Computed values

Task: estimate the RPBE result for nitrogen substituting for oxygen (site 2 of 5) in monoclinic HfWO5 (space group Pm) (20% N doping) (remark: doubtful).
Answer: near-Fermi-level density of states (DOS, window half-width ≈ 0.4 eV) 0.572 states/eV per atom

Q: What does RPBE give for monoclinic SrHfZn4Sb4 (space group P2/m)?
A: The near-Fermi-level density of states (DOS, window half-width ≈ 0.4 eV) is 0.364 states/eV per atom.

Q: What does PBE give for the neutral hydrogen interstitial in tetragonal W2B (space group I4/mcm) (24-atom simulation cell, -2% equibiaxial strain parallel to (001))?
A: The near-Fermi-level density of states (DOS, window half-width ≈ 0.4 eV) is 0.524 states/eV per atom.

Q: What does optB88-vdW give for orthorhombic SnSi3C2Ge2 (space group Pmm2) (ε_biaxial = +3%, strain plane (001) in the ordered-cell basis)?
A: The near-Fermi-level density of states (DOS, window half-width ≈ 0.4 eV) is 0.235 states/eV per atom.

Task: estimate the MS2 result for trigonal WMoAl10 (space group P312) (remark: doubtful: the average over energy may be far from the value at the Fermi level itself, and can even change the other way).
Answer: near-Fermi-level density of states (DOS, window half-width ≈ 0.4 eV) 0.184 states/eV per atom

Q: What does r²SCAN give for Ni substituting for Si (next to 4 Pd and 4 Pt) in Pt2Pd2GeSi (space group Cm) (1 in 6)?
A: The near-Fermi-level density of states (DOS, window half-width ≈ 0.4 eV) is 0.363 states/eV per atom.

Q: What does PBEsol give for a neutral Sb vacancy in Ti3W3Sb2 (space group R32) (32-atom cell)?
A: The near-Fermi-level density of states (DOS, window half-width ≈ 0.4 eV) is 0.768 states/eV per atom.

Q: What does r2SCAN+D3(BJ) give for NbMoSe4 (space group P-6m2)?
A: The near-Fermi-level density of states (DOS, window half-width ≈ 0.4 eV) is 0.392 states/eV per atom.

Task: estimate the rev-vdW-DF2 result for tetragonal Hf2TiC3 (space group I4/mmm).
Answer: near-Fermi-level density of states (DOS, window half-width ≈ 0.4 eV) 0.149 states/eV per atom

Q: What does PW91 give for hexagonal ScCd3 (space group P63/mmc)?
A: The near-Fermi-level density of states (DOS, window half-width ≈ 0.4 eV) is 0.613 states/eV per atom.

Q: What does vdW-DF-C09 give for yttrium substituting for strontium in rhombohedral SrNb3O6 (space group R3m) (substitution level 1/7)?
A: The near-Fermi-level density of states (DOS, window half-width ≈ 0.4 eV) is 0.437 states/eV per atom.

Q: What does optB88-vdW give for tetragonal CoCuAl2 (space group P4/mmm)?
A: The near-Fermi-level density of states (DOS, window half-width ≈ 0.4 eV) is 0.437 states/eV per atom.

Task: estimate the r²SCAN result for HfW5N6 (space group P-31m).
Answer: near-Fermi-level density of states (DOS, window half-width ≈ 0.4 eV) 0.417 states/eV per atom

When Ba (Im-3m) is measured, the shear modulus is 5 GPa, the Young's modulus is 12.7 GPa (293 K, low reliability), the C11 is 12.6 GPa (single crystal), the C12 is 8 GPa (single crystal) and the C44 is 10 GPa (bcc).
Q: What does revPBE give for Ba (space group Im-3m)?
A: The near-Fermi-level density of states (DOS, window half-width ≈ 0.4 eV) is 0.993 states/eV per atom, the Voigt–Reuss–Hill shear modulus is 15.92 GPa, the Hill-averaged Young's modulus is 37.91 GPa, the elastic stiffness coefficient c11 is 38.48 GPa, the elastic stiffness coefficient c12 is 11.41 GPa and the elastic stiffness coefficient c44 is 17.74 GPa.

Task: estimate the PBEsol result for neutral antisite zinc on the tin sublattice in hexagonal ZnSnN2 (space group P-6m2) (32-atom supercell) (remark: doubtful).
Answer: near-Fermi-level density of states (DOS, window half-width ≈ 0.4 eV) 0.283 states/eV per atom

Q: What does PBE give for phosphorus substituting for sulfur (site 3 of 3) in trigonal HfTi4S3Se7 (space group P3m1) (11.1% P doping)?
A: The near-Fermi-level density of states (DOS, window half-width ≈ 0.4 eV) is 0.281 states/eV per atom.